First-principles data

Crystal & Case & Functional & Remark & Barrier to hop into a neighbouring Nb vacancy [eV] & Activation energy of the vacancy hop relative to Nb's own (barrier difference less binding) [eV] \\
\hline
La_Nb substitutional defect in amorphous NbN & mean value over the sites sampled & r2SCAN meta-GGA & not checked against measurements; a learned potential made the glass; only 2 sites gave a value; sites were chosen for an easy hop of the host's atom & 0.68 & -1.62 \\